## rhombohedral MnTcO₃ (R3c), transition: Néel
PBE force theorem, mean field results
Néel temperature in the mean-field approximation (force theorem): 788 K